DFT results

Crystal; Space group; Theory; Total magnetic moment per atom [μB/atom]
NaLiAu; Pnma; DFT (r2SCAN); 0.0
LaRhAs; P4/nmm; r²SCAN+rVV10; 0.3
LaPtH; Cmcm, no. 63; r²SCAN+rVV10; 0.0
MgSb2F12; R-3, no. 148; r²SCAN+rVV10; 0.0